First-principles data

Formula	Symmetry	Case	Theory	Result
tetragonal intermetallic Ni$_8$Au	No. 139	substitutional Pd impurity at the Ni site (next to 2 Au and 10 Ni), 6.25% Pd doping	r²SCAN+rVV10	electronic density of states near the Fermi level (within about 0.4 eV) 1.052 states/eV per atom; near-E$_F$ spin polarization -72.22 %; net spin magnetic moment per cell 11.65 μB; highest spin magnetic moment among all atomic sites 0.845 μB
Mg6Rh2Pd	P-3m1	Zn substituting for Mg (next to 3 Mg, 1 Pd and 3 Rh), 1 in 24	HSE06	electronic density of states near the Fermi level (within about 0.4 eV) 0.253 states/eV per atom
tetragonal lanthanum palladium copper arsenide (La$_2$PdCu$_3$As$_4$)	No. 115	-	r²SCAN+SOC	electronic density of states near the Fermi level (within about 0.4 eV) 0.301 states/eV per atom
BaCa3Al8	Cm	Zn substituting for Al (site 2 of 4), 1 in 24	SG4	electronic density of states near the Fermi level (within about 0.4 eV) 0.522 states/eV per atom
tetragonal intermetallic NbPd$_3$Zn$_2$	No. 123	substitutional Mo impurity at the Nb site, 1-in-4 replacement	PBEsol	electronic density of states near the Fermi level (within about 0.4 eV) 0.420 states/eV per atom
hexagonal zirconium niobium germanide (Zr$_3$Nb$_2$Ge$_3$)	No. 193	neutral Zr on the Nb site, 32-site supercell	r2SCAN	electronic density of states near the Fermi level (within about 0.4 eV) 0.536 states/eV per atom
tetragonal intermetallic ScZr$_{12}$Al$_3$	No. 123	neutral Zr vacancy defect (site 5 of 5), 32-site supercell	PBEsol	electronic density of states near the Fermi level (within about 0.4 eV) 1.075 states/eV per atom
RhNi	I41/amd	neutral Rh vacancy, 36-atom cell	r²SCAN+SOC	electronic density of states near the Fermi level (within about 0.4 eV) 1.612 states/eV per atom
tetragonal intermetallic Hf$_2$TaAu	No. 123	-	vdW-DF3-opt1	electronic density of states near the Fermi level (within about 0.4 eV) 0.919 states/eV per atom
trigonal barium scandium zirconium oxide (Ba$_3$ScZr$_2$O$_9$)	No. 164	-	r²SCAN+SOC	electronic density of states near the Fermi level (within about 0.4 eV) 0.602 states/eV per atom
ZrTiVN3	P3m1	S substituting for N (next to 3 Ti and 3 V), 1 in 12	LDA	electronic density of states near the Fermi level (within about 0.4 eV) 0.463 states/eV per atom
tetragonal Al4 Co1 Fe1 Ir4 Ni2 Zr4	No. 121	-	GAM	electronic density of states near the Fermi level (within about 0.4 eV) 0.639 states/eV per atom; near-E$_F$ spin polarization 3.46 %; highest spin magnetic moment among all atomic sites 2.242 μB